At the r2SCAN level, Cs2TiOF4 (P4mm) shows a formation energy of -3.37 eV per atom.
At the r2SCAN level, ThCoAl (P-62m) shows a formation energy of -0.41 eV per atom.